Computed values

Calculations on a Hf atom (bonded to 7 O at 2.09 to 2.32 Å; 5.5 Å into the amorphous HfO2 from the interface) in a stack of single-layer WS2 with an amorphous HfO2 overlayer with PBEsol ΔSCF on HSE06+D3(BJ) geometries (remark: atoms' shifts narrowly missed their lab check; one small model of the interface; the frozen core made Hf's shifts 21% too large in test molecules) yield a ΔE_B(Hf 4f) referenced to the average line position inside the a-HfO2 layer of 0.31 eV, an initial-state (IS) term of the Hf 4f core-level shift (CLS) with the mean line inside the amorphous HfO2 taken as zero of 0.34 eV and a final-state screening component of the Hf 4f XPS shift from the mean line in the bulk-like region of the amorphous HfO2 of -0.03 eV.
Calculations on wurtzite AlN with Mg on 4.17% of the cation sites and Ti on 4.17% of the cation sites (stress-free, one quasi-random Al44Mg2Ti2N48 cell, uniform polarization reversal through the layered hexagonal structure) with DFT (r2SCAN) (remark: not checked against measurements) yield a barrier height for polarization switching of 195.2 meV per formula unit, an E_reversed − E_initial (dopants fixed in place) of 1.8 meV per formula unit and a P_s = ΔP/2 along the c axis of 132.2 μC/cm2.
Calculations on a Ga atom (bonded to 4 O at 1.80 to 1.87 Å) in underdense amorphous InGaZnO4 of density 5.53 g/cm³ (quenched sample no. 4, free of defects) with DFT (r2SCAN) (remark: such values missed their lab check; a learned potential made the glass; the sign means little, as η is near 1) yield a ⁷¹Ga quadrupole coupling constant (C_Q) of -17.5 MHz and a η_Q of 0.98.
Calculations on SrRu2As2 in I4/mmm (r2SCAN-relaxed structure) with DFT (PBEsol) yield a specific Sharvin conductance, (001) plane of 0.307 ×10¹⁵ S/m², a specific Sharvin conductance, (100) plane of 0.321 ×10¹⁵ S/m², a specific Sharvin conductance, (110) plane of 0.309 ×10¹⁵ S/m², a specific Sharvin conductance, (101) plane of 0.330 ×10¹⁵ S/m² and a specific Sharvin conductance, (111) plane of 0.314 ×10¹⁵ S/m².
Calculations on K on Ga's site in wurtzite GaN in P63mc (net spin 1 μB at charge +1 and 2 μB at charge 0) with hybrid DFT (HSE06) (remark: the spin is unsure; may be a broken-symmetry spin state; the carrier changes its orbital on the way; from an extrapolated curve; such barriers missed their lab check, and real ones can be far lower) yield a classical h⁺ capture barrier (CCD curve crossing, q_initial = 0) of 0.01 eV.
Calculations on the reaction CH3* + H* → CH2* + H2(g) (elimination from an adsorbed fragment; the group's H leaves with the other site's H, and its C atom bonds to that site) at two neighbouring top atoms (Si-CH3 and Si-H) on 4H-SiC(0001) passivated with hydrogen except at the sites involved (calculated in a cell of 0.98 square nanometers) with r2SCAN+rVV10 (remark: not checked against measurements) yield an activation energy E_a of 3.83 eV and a reverse barrier from the adsorbed products of 1.16 eV.
With transition-state theory on rev-vdW-DF2//r2SCAN+rVV10, we obtain for the reaction Ru(tmm)(CO)3 → Ru(tmm)(CO)2* + CO* (Ru(tmm)(CO)3 = tricarbonyl(trimethylenemethane)ruthenium) at a full inhibitor layer of hexanethiol (bound by HexSH → C6H13S* + ½ H2; 5.7 per nm²) on clean ruthenium (0001) surface (surface cell area 1.57 nm², p = 10 Pa) (remark: not checked against measurements; a higher saddle may lie on the way; a spectator ligand has slipped on or left its metal; the inhibitors move aside, over an unknown barrier; with estimated vibrations) an Arrhenius E_a of the reaction from the adsorbed state at 250 °C of 2.61 eV, a base-10 logarithm of the unimolecular rate constant from the adsorbed state in s⁻¹ at 250 °C of -12.7, a log10 of the backward rate constant (s⁻¹) at 250 °C of 5.1 and a log10 of the one-way (forward) rate per site in s⁻¹ at 250 °C, with no reverse reaction of -24.8.
Calculations on the reaction Si-H + CH3OH → Si-OCH3 + H2 of one molecule with one Si-H bond in hydrogenated amorphous silicon carbon nitride (SiCN:H) with 39 at.% H (model composition Si36N22C28H54) (at one 1.49 Å bond picked as typical, with the attacked Si bonded to 2 H and 2 C, and the leaving H to 1 Si, with the molecule beside it, before it reacts) with r2SCAN+rVV10 (remark: the glass is a bond-switching model) yield an atoms-in-molecules (AIM) charge on the Si undergoing attack of 2.71 e, an AIM charge on the departing hydrogen atom of -0.67 e, a Bader charge of the oxygen from the molecule of -1.17 e and an AIM charge on the hydrogen atom being transferred of 0.59 e.
With r2SCAN on HSE06 geometries, we obtain for the vacancy–C complex (V_Al–C_Al) in alpha-Al2O3 in R-3c (charge +3, spin 5/2, about C1 symmetry, nucleus: Al with 6 O at 1.83 to 2.00 Å, 1.98 Å from the atom with the most spin) an e²qQ/h of ²⁷Al of 5.10 MHz and a Voronoi spin population of the atom of -0.016 electrons.
With PBEsol on r2SCAN geometries, we obtain for Cu_Rh at the (111) CTB in Rh in Fm-3m (remark: not checked against measurements) a segregation energy at the site closest to the fault plane (negative = bound) of -0.082 eV.
With r2SCAN-D4/SMD//B3LYP-D4, we obtain for the reaction of HF with Si(NH2)3(NHSiH3) in water to give NH3 and SiF(NH2)2(NHSiH3) (1 M undissociated species in pure water, implicit solvent only) (remark: checked against only a few measurements; the continuum hydrates HF too weakly) a Gibbs free energy of reaction at 25 °C of -98.1 kJ mol⁻¹.
With hybrid DFT (HSE06), we obtain for S incorporated on the O sublattice in ordered Hf0.5Zr0.5O2 in Pc (ordered phase of the alloy, minimum-energy defect configuration at each q) (remark: its two charges lie on unlike sites or axes; not checked against measurements) a transition level ε(0/-) measured from the VBM of 5.35 eV, a rate of change with pressure of E_T − E_V for the (0/-1) level of 15 meV/GPa and a pressure coefficient of the energy separation from the (0/-1) level up to the CBM of -4 meV/GPa.
With PBE0-D3(BJ)/SMD//B3LYP-D4, we obtain for the cleavage of the Si–H bond in Si(SiH3)2F-H (Si cluster model) by aqueous OH⁻ (1 M etchant, 3 more waters treated explicitly, associative channel) (remark: this method missed its lab check; the change with temperature is unreliable) a log10 of the reaction rate per bond in 1/s from the Eyring equation at 80 °C with 1 M etchant of 5.9.
With LAK with a full core hole on r2SCAN geometries, we obtain for an O atom (neighbours Ga at 1.90 Å (which has 5 O), Ga at 1.93 Å (5 O), Ga at 2.00 Å (5 O)) in amorphous-phase Ga2O3 (defect-free quenched configuration #1, spectral broadening 1 eV, measured ZnO peak used as the energy calibration standard) (remark: such values missed their lab check; a learned potential made the glass) an O K-edge onset energy (σ = 0.25 Mb) of 532.36 eV, a centre of gravity of the oxygen K-edge X-ray absorption spectrum over 528–548 eV of 538.64 eV, an E_peak (O K-edge XAS, peak 1 of 4) of 534.2 eV, an O K-edge XAS peak position (peak 2 of 4) of 538.4 eV, an O K-edge absorption peak energy (3rd of 4 peaks) of 542.6 eV and a position of the 4th of 4 absorption peaks at the O K edge of 547.2 eV.
With LAK on r2SCAN geometries, we obtain for an O atom (bonded to 1 In and 2 Ga; 2.82 Å from the defect) at an O vacancy holding one H (charge +1; as H on metal; the missing O was bonded to 2 In and 1 Ga; nearest metals In at 1.8 Å, In at 2.0 Å, Ga at 2.8 Å, In at 3.6 Å and Ga at 3.7 Å) in amorphous indium gallium oxide with an atomic In:Ga ratio of 1:1 (remark: such values missed their lab check; a learned potential made the glass; includes a lasting rearrangement of the glass) a C_Q(¹⁷O) of 5.61 MHz.
Calculations on an O atom (neighbours Zn at 1.92 Å (which has 4 O), Zn at 2.09 Å (4 O), In at 2.25 Å (6 O), In at 2.36 Å (6 O)) in amorphous indium zinc oxide with an atomic In:Zn ratio of 1:1 (defect-free quenched configuration #1, spectral broadening 1 eV, measured ZnO peak used as the energy calibration standard) with r2SCAN with half a core hole (remark: such values missed their lab check; a learned potential made the glass) yield an O K-edge onset energy (σ = 0.25 Mb) of 531.18 eV, a centre of gravity of the oxygen K-edge X-ray absorption spectrum over 528–548 eV of 538.15 eV, an E_peak (O K-edge XAS, peak 1 of 3) of 533.6 eV, an O K-edge XAS peak position (peak 2 of 3) of 538.9 eV and an O K-edge absorption peak energy (3rd of 3 peaks) of 542.6 eV.
Calculations on O incorporated on the N sublattice in c-BN (q = +1, no scattering by free electrons or holes) with HSE06 (partly with r2SCAN force constants) + T-matrix and Boltzmann transport (remark: the same calculation in r2SCAN missed its lab check on dopants that give free carriers; the defect's scattering is probably a little low) yield a lattice heat conductivity for 1 × 10¹⁷ defects per cubic centimetre at 300 K of 905 W/m-K, a lattice component of the thermal conductivity at 300 K with 1 × 10¹⁸ defects per cm³ of 902 W/m-K, a lattice thermal conductivity at 300 K for a defect concentration of 1 × 10¹⁹ cm⁻³ of 878 W/m-K, a lattice contribution to the thermal conductivity at 300 K with 1 × 10²⁰ defects per cm³ of 729 W/m-K and a phononic thermal conductivity at 300 K with 1 × 10²¹ defects per cubic centimetre of 431 W/m-K.
Calculations on the surface reaction CH2NC_ads → CHNC_ads + H_ads on single-crystal Ir(111) with rev-vdW-DF2 yield a C–H distance in the transition state, breaking bond of 1.43 Å, a rigid-slab imaginary frequency at the first-order saddle point, given as a positive number of 704 cm⁻¹, a transition-state net Bader charge of the adsorbate of -0.50 e and a ΔZPE‡ (forward) of -0.13 eV.
Calculations on an O atom (of a hydroxyl; neighbours Zn at 2.03 Å (which has 4 O), Zn at 2.04 Å (4 O), Zn at 2.09 Å (4 O); H at 1.003 Å; 1.0 Å from the defect) at interstitial H (charge +1; as a hydroxyl; nearest metals Zn at 2.3 Å, Zn at 2.4 Å, Zn at 2.4 Å, Zn at 2.6 Å and Zn at 2.6 Å) in amorphous indium zinc oxide with an atomic In:Zn ratio of 1:3 with r2SCAN ΔSCF (remark: a learned potential made the glass; without the cell's charged background, about 0.2 eV higher per unit of positive charge) yield a ΔE_B(O 1s) with respect to the pristine-film O average of 1.39 eV.
Calculations on the dissociation of adsorbed NCHCHN into adsorbed CHCHN and N on the Al/Ni-terminated NiAl(110) surface with harmonic transition-state theory on r2SCAN+rVV10//rev-vdW-DF2 (remark: the same calculation in rev-vdW-DF2 missed its lab check on barriers) yield a log10 k_fwd (s⁻¹) at 200 °C of -5.7, a log10 k_fwd (s⁻¹) at 300 °C of -2.4, a log10 k_fwd (s⁻¹) at 400 °C of -0.2 and a log₁₀(k_−1/s⁻¹), reverse step, per site with θ = 1 for each reacting adsorbate, T = 300 °C of -0.3.
Calculations on wz-AlN with a cation-site La concentration of 8.33% ((0001) epitaxial film, biaxial strain of +2%, alloy modelled by one Al44La4N48 SQS, spatially uniform P reversal passing through hexagonal BN-like layers) with DFT (PBEsol) (remark: the same calculation in r2SCAN+rVV10 missed its lab check; real films switch at far lower fields) yield a forward intrinsic coercive field (maximum-slope estimate from the switching path) of 25.3 MV/cm and a homogeneous-switching coercive field from the path's steepest slope, backward of 24.8 MV/cm.
With DFT (r2SCAN), we obtain for non-polar orthorhombic (Pbcn) HfO2 with Zr on 50% of the cation sites (stress-free, one quasi-random Hf16Zr16O64 cell) a short lattice constant of the pseudocubic cell of 4.945 Å, a pseudocubic lattice parameter b_pc, with a_pc ≤ b_pc ≤ c_pc of 5.229 Å and a length of the longest pseudocubic cell edge of 5.734 Å.
With LDA on r2SCAN+rVV10 geometries, we obtain for a free-standing (111) slab of cubic (Fm-3m) HfO2 with 5 cation layers (at +1.5% biaxial strain, bare, held to its symmetry) (remark: not checked against measurements; keeps its phase only while its symmetry is held) a surface energy γ (mean of both faces, relative to the equally strained crystal) of 1.43 J/m^2, an E − E_bulk(monoclinic P21/c, unstrained) of 598.7 meV per cation and an absolute vacuum-level difference between the two surfaces of 0.00 eV.
Calculations on C solutes at the symmetric Σ11 (332)[1-10] tilt boundary in fcc Cu (interstitial solute, areal density 3.34 nm⁻²) with LAK + Landauer transport (remark: the same calculation in r2SCAN missed its lab check on pure metals' clean boundaries; may not be converged) yield an excess specific resistance relative to the clean boundary of 0.198 fΩ m², a specific resistance (resistance × area) of 0.384 fΩ m², a mean electron reflection probability of 30.1 % and a Landauer conductance per unit cross-sectional area of 0.7834 ×10¹⁵ S/m².